DFT results

With DFT-r2SCAN, we obtain for a stack of HfO2/SiO2 on Si(001) (model 2) (interface 4, the lower (001) face of Si against SiO2) (remark: one small model of the interface; the same calculation in HSE06 missed its lab check) a VBO (VBM of Si minus VBM of amorphous SiO$_2$) of 3.13 eV and a conduction band offset, E$_C$(a-SiO$_2$) − E$_C$(Si) of 2.47 eV.
Calculations on a stack of SiO2 on the polar faces of 4H-SiC (model 2) (interface 2, the C face, (000-1), of 4H-SiC against SiO2) with TASK (remark: one small model of the interface; the same calculation in HSE06 missed its lab check) yield a valence band offset (VBM of 4H-SiC less that of amorphous SiO2) of 2.49 eV and a conduction band offset (CBM of amorphous SiO2 less that of 4H-SiC) of 3.05 eV.
Calculations on the GeO$_2$/Ge(001) system (interface 1) with TASK (remark: one small model of the interface; the same calculation in HSE06 missed its lab check) yield a VBO (VBM of Ge minus VBM of amorphous GeO$_2$) of 3.13 eV and a conduction band offset, E$_C$(a-GeO$_2$) − E$_C$(Ge) of 1.37 eV.
Calculations on a stack of SiO2 on Si(111) (model 2) (interface 1) with TASK (remark: one small model of the interface; the same calculation in HSE06 missed its lab check) yield a VBO (VBM of Si minus VBM of amorphous SiO$_2$) of 3.57 eV and a conduction band offset, E$_C$(a-SiO$_2$) − E$_C$(Si) of 3.92 eV.